Calculated properties

HSE06 (partly with r²SCAN force constants) + T-matrix and Boltzmann transport predicts that Se on C's site in 3C-SiC [F-43m] (charge +2, no free-carrier scattering) (remark: the same calculation in r2SCAN missed its lab check on dopants that give free carriers; the defect's scattering is probably a little low; may not be converged in the phonon mesh) has a κL at 300 K with 1 × 10¹⁷ defects/cm³ of 538 W/(m K), a κph (T = 300 K, n_def = 1 × 10¹⁸ cm⁻³) of 512 W/(m K), a phonon thermal conductivity at 300 K and a defect density of 1 × 10¹⁹ cm⁻³ of 406 W/(m K) and a κL at 300 K with 1 × 10²⁰ defects/cm³ of 219 W/(m K).